Q: What does ωB97X-D3(BJ) give for the gas-phase silylation Ru(EtCp)2 + SiH4 → Ru(EtCp)(SiH3) + EtCpH (EtCpH: 1-ethylcyclopentadiene)?
A: The d(Ru-C) for the reacting bond of reactant 1 is 2.16 Å, the Ru-C Mayer BO (reacting bond, reactant 1) is 2.42, the Hirshfeld charge of Ru in the first reactant is 0.30 e, the r(H-Si) for the reacting bond of reactant 2 is 1.48 Å and the Mayer bond order of the reacting H-Si bond in the second reactant is 0.96.

Task: estimate the ωB97M-V//ωB97X-D3(BJ) result for the gas-phase dissociation FeH2(CO)4⁻ (rearranged) → FeH(CO)4 + H⁻ (remark: not checked against measurements; far from the other functionals).
Answer: energy of dissociation at 0 K 2.35 eV